Calculated properties

Formula, Space group, Case, Theory, Remark, Result
molybdenum sulfide selenide, Pm, "(1,1) superlattice", PBE+D3(BJ), -, density 6.214 g/cm³; mean distance to the nearest neighbour 2.440 Å; lattice constant a 5.564 Å; lattice constant b 3.218 Å; lattice constant c 6.473 Å; β of the conventional cell 107.4 °
SnPtSe2S2, Cm, 1 + 1 superlattice, rev-vdW-DF2, doubtful, hole mass (harmonic mean over directions) 0.424 m_e